Simulation summary

We ran DFT (r2SCAN) on CuN₃Zr₂ (space group R3m) and found that its volume is 12.2 Å³/atom.
When C₁₀Cr₃Li₄NaO₃₆Sc₆ (space group P1̄) is calculated with DFT (r2SCAN), the magnetic moment is 0.00 μB/atom.
When O₆PdV₂Zn (space group C2/m) is calculated with r2SCAN+U, the volume is 11.6 Å³/atom.
When LiCrB2O4(OH)2 (space group C2/c) is calculated with r2SCAN+U, the formation energy is -2.17 eV/atom.
We ran DFT (r2SCAN) on Zn2V2O7 (space group P-1) and found that its density is 4.46 g/cm³ and its cohesive energy is 5.14 eV/atom.
When titanium monotelluride (TiTe) (space group P6₃/mmc) is calculated with r2SCAN+rVV10, the largest atomic moment is 1.27 μB, the magnetisation is 0.00 T, the size of the spin polarisation at Fermi level is 0.00 % and the lead of parallel spins over the best other order is -90.8 meV per magnetic atom.
When the CoZr₃(001) surface (space group Cmcm) is calculated with DFT (r2SCAN), the surface energy is 1.84 J/m2.
We ran BEEF-vdW on Co₄In₂Pd₂Sc₃Sn (space group Immm) and found that its volume is 16.4 Å³/atom.
We ran r2SCAN+rVV10 on potassium diiodoargentate (KAgI₂) (space group P4̄2₁m) and found that its formation energy is -0.90 eV/atom.
When the InSbSn₃(100) surface (space group Imma) is calculated with r2SCAN+rVV10, the surface energy is 0.64 J/m2.
When GeSb₂Se₅ (space group P2₁/m) is calculated with r2SCAN+rVV10, the calculated band gap is 0.56 eV.
We ran r2SCAN with spin-orbit coupling in second variation on Co₃Pt₄Sb (space group P4/mmm) and found that its orbital moment of the most magnetic atom in r2SCAN is 0.042 μB.
We ran r2SCAN+rVV10 on the BrSV(011) surface (space group Pmmn) and found that its surface energy is 0.22 J/m2.
We ran r2SCAN+U on In₂Mg₂O₅ (space group C2/c) (spin-unpolarized) and found that its formation energy is -2.36 eV/atom.
When MoNi₂S₅ (space group P2₁/m) is calculated with r2SCAN+rVV10, the formation energy is -0.59 eV/atom.
When Ga₂O₄SnV (space group C2/m) is calculated with r2SCAN+U+rVV10, the volume is 14.5 Å³/atom.